crystal & space group & case & method & remark & formation energy [eV/atom] & observed \\
\hline
GdAuAgIn4 & Pnma & - & PBE+U & - & -0.30 & - \\
RuTiSn & P6_3/mmc & - & RPBE & doubtful: it includes the strain energy of another functional's geometry & -0.29 & - \\
TaWCo3Cu & R3m & - & MACE-MPA-0 (machine-learned potential) & - & 0.01 & - \\
GePt3S4 & Pmmm & - & DFT (PBE) & doubtful: it includes the strain energy of another functional's geometry & -0.24 & - \\
Sn2Ge3S5 & C2/m & - & MACE-MPA-0 (machine-learned potential) & - & -0.27 & - \\
MgCdV2O7 & Ima2 & - & PBE+U & - & -2.28 & - \\
ScPtZn & Cmcm & - & r2SCAN+rVV10 & - & -1.01 & - \\
Ag4OS & P-43m & - & rSCAN & doubtful: it includes the strain energy of another functional's geometry & -0.12 & - \\
TaNbB2 & R-3m & - & MACE-MPA-0 (machine-learned potential) & - & -0.63 & - \\
MoReS4 & P-6m2 & - & DFT (LDA) & doubtful: it includes the strain energy of another functional's geometry & -0.78 & - \\
NaLiTaNbO6 & R3 & - & DFT (PBEsol) & - & -2.68 & - \\
ZrRuN2 & R-3m & - & DFT (r2SCAN) & doubtful: it includes the strain energy of another functional's geometry & -0.93 & - \\
TaGaP & P-62m & - & MACE-MPA-0 (machine-learned potential) & - & -0.31 & - \\
ZrSi6C5Ge2 & R3m & - & DFT (r2SCAN) & doubtful: it includes the strain energy of another functional's geometry & 0.12 & - \\
In3PBi2 & P3m1 & - & DFT (PBEsol) & - & 0.04 & - \\
HgZn3S4 & P3m1 & - & DFT (PBE) & - & -0.77 & - \\
FeSi & Fm-3m & - & MACE-MPA-0 (machine-learned potential) & not the ground state & 0.21 & FeSi (P213): formation enthalpy -18.38 kcal/mol, or -0.3985 eV/atom (298 K) \\
ZrTiSi2 & Pmc2_1 & - & PET-OMat-S (machine-learned potential) & - & -0.82 & - \\
Cs2Sn2Cl3Br3 & P4mm & - & PET-OMat-S (machine-learned potential) & - & -1.49 & - \\
BiSbTe3 & R3m & R3m order with 50% unlike pairs & PBE+D3(BJ) & - & -0.18 & - \\
VSn3S8 & P2/m & - & DFT (LDA) & doubtful: it includes the strain energy of another functional's geometry & -0.61 & - \\
BaCaHf2O6 & Pmm2 & - & SevenNet-0 (machine-learned potential) & - & -3.36 & - \\
Li3Sb & P4/mmm & - & PET-OMat-S (machine-learned potential) & - & -0.46 & - \\
CuAl2 & I4/mmm & - & MACE-MPA-0 (machine-learned potential) & - & -0.09 & CuAl2 (θ, I4/mcm): formation enthalpy -40.2 kJ/mol \\
cubic Na2S & - & - & DFT (PBEsol) & - & -1.08 & formation enthalpy -374.47 kJ/mol (298 K) \\
Fe2Ni3Zn & P4/mmm & - & vdW-DF2 & doubtful: it includes the strain energy of another functional's geometry & -0.06 & - \\
half-Heusler ScNiSb & - & - & DFT (r2SCAN) & - & -1.00 & - \\
Sr2HfSnO6 & I4/m & - & RPBE & doubtful: it includes the strain energy of another functional's geometry & -2.56 & - \\
Li2MnF6 & P42/mnm & - & DFT (PBEsol) & - & -2.69 & - \\
WCrO6 & P4/mmm & - & DFT (PBE) & - & -1.66 & - \\
NaAgClBr & R3m & - & MS2 & doubtful: it includes the strain energy of another functional's geometry & -1.07 & - \\
alpha-Si3N4 & P31c & - & PBEsol+D3 & doubtful: it includes the strain energy of another functional's geometry & -1.44 & formation enthalpy -828.9 kJ/mol (α) \\